{"compound": "elementary step CH₃CHCH₂* + * → CH₂CHCH₂* + H* on Mo(321)", "method": "harmonic transition-state theory on RPBE//rev-vdW-DF2", "log10(k_f/s⁻¹) at 200 °C": 10.2, "log10(k_f/s⁻¹) at 300 °C": 10.7, "log10(k_f/s⁻¹) at 400 °C": 11.1, "log₁₀(k_−1/s⁻¹), reverse step, per site with θ = 1 for each reacting adsorbate, T = 300 °C": 2.7, "base-10 logarithm of the reactive sticking coefficient at 300 °C": -0.1}
{"compound": "splitting of CH₃CHC(O)CHCCHCHC* into co-products CH₃CHC(O)CHC* and CHCHC* on the (0001) face of ruthenium", "method": "harmonic transition-state theory on rev-vdW-DF2", "remark": "this method missed its lab check on barriers", "log10(k_f/s⁻¹) at 200 °C": 2.2, "log10(k_f/s⁻¹) at 300 °C": 4.1, "log10(k_f/s⁻¹) at 400 °C": 5.5, "log₁₀(k_−1/s⁻¹), reverse step, per site with θ = 1 for each reacting adsorbate, T = 300 °C": 5.6}